HSE06 predicts that a (101) thin film of Fe₆Co₂N (thickness: approx. 8 Å, indexing: ordered cell) has a work function φ of 4.7 eV. HSE06 predicts that the (010) surface of Ba3IrO6 (C2/m) (6.0 Å film) (remark: not the ground state) has a highest spin magnetic moment among all atomic sites of 1.309 Bohr magnetons. r2SCAN gives substitutional Zn on the In site in TiAuIn₂ (P4/mmm, tetragonal) (1/16 substitution) a lattice parameter a of 4.296 Å, a c lattice constant of 4.098 Å, an average nearest-neighbor distance at the 12-coordinate dopant site of 2.934 Å and a relative variation of the volume per atom of -1.159 %. PBEsol gives YLuGe₂O₇ (C2, monoclinic) an E_f of -2.7 eV per atom. r2SCAN gives a (111) slab of Na₂PdH₆ (Fm3̄m, cubic) (film 16.7 angstroms in thickness) a conduction band minimum below the vacuum level of 2.6 eV. r2SCAN gives a neutral Pd-on-Ni antisite in Pt4Pd3Ni (C2/m) (32-atom cell) a mean outward relaxation of the nearest neighbours around the defect of 0.033 Å and a largest displacement of a host atom of 0.051 Å. r2SCAN gives Ta₂InSe₂S₂ (Cm, monoclinic) a N(E) within ~0.4 eV of E_F of 0.371 states/eV per atom. HSE06 predicts that a neutral P vacancy in LaPSe (Pnma) (24-atom cell) has a theoretical widest gap in the density of states around E_F of 0.351 eV, a theoretical gap between the highest occupied and lowest unoccupied levels of 0.351 eV, a total spin moment m_s of the cell of 1 Bohr magnetons and a highest spin magnetic moment among all atomic sites of 0.116 Bohr magnetons.